Compound & Symmetry & System & Theory & Remark & Work function [eV] \\
\hline
hexagonal Ca$_3$RhIn$_3$Ge$_2$ (calcium rhodium indium germanide) & P$\bar{6}$2m, hexagonal & (10$\bar{1}$0)-oriented surface, 12.7 Å film & WC & - & 2.69 \\
orthorhombic Ag-Cu compound AgCu$_9$ (110) surface & Pmmm, orthorhombic & 4.2 Å film & DFT-r2SCAN & - & 4.76 \\
Y2GeCl2 & - & neutral Cl-on-Ge antisite in a sheet, 45-atom cell & DFT-PBEsol & - & 3.88 \\
hexagonal RuAl$_6$Si$_2$ (ruthenium aluminum silicide) & P$\bar{6}$2m, hexagonal & (10$\bar{1}$0)-oriented surface, 5.8 Å film & DFT-HSE06 & - & 4.00 \\
monoclinic Ta-Cr compound Ta$_5$Cr (100) surface & C2/m, monoclinic & 9.7 Å film & DFT (LDA) & - & 3.54 \\
MgSc2B6 & P6/mmm & (10-10) surface, 14.0 Å film & DFT-HSE06 & doubtful & 3.80 \\
MgSnP (magnesium tin phosphide) & - & (10$\bar{1}$1)-oriented film, about 8 Å thick (on the ordered crystal's own axes), with Pb for the outermost Sn & DFT-HSE06 & - & 4.01 \\
NbMoS2Se2 & - & As substituting for S (next to 1 Mo and 2 Nb) in a sheet, 1 in 12 & DFT-r2SCAN & doubtful & 5.63 \\
rhombohedral La-Ag-Zn-Al compound La$_4$AgZn$_2$Al (10$\bar{1}$0) surface & R$\bar{3}$m, rhombohedral & 7.6 Å film & DFT-r2SCAN & - & 2.93 \\
hexagonal Ta$_4$GaGeC$_2$ (11$\bar{2}$0) surface & P$\bar{6}$m2, hexagonal & 7.9 Å film & DFT-r2SCAN & - & 4.09 \\
Ga2AsSb & P21 & (100) surface, 11.4 Å film & DFT-PBEsol & - & 4.52 \\
orthorhombic Ti-Nb-Mo compound TiNb$_2$Mo$_3$ (010) surface & Cmm2, orthorhombic & 9.0 Å film & DFT (LDA) & - & 4.31 \\
Sc6In2N & Fm-3m & (111) surface, 20.6 Å film & DFT-HSE06 & - & 3.93 \\
monoclinic Y$_2$Zr$_2$N$_3$ (yttrium zirconium nitride) & C2/m, monoclinic & (001)-oriented surface, 5.5 Å film & DFT-HSE06 & - & 3.52 \\
MgSc3Ir2 & P4/mmm & (110) surface, 4.4 Å film & DFT-r2SCAN & - & 3.53 \\
tetragonal Ca-Co-Sn compound CaCo$_4$Sn$_6$ (001) surface & I$\bar{4}$2m, tetragonal & 4.6 Å film & DFT-PBEsol & - & 4.61 \\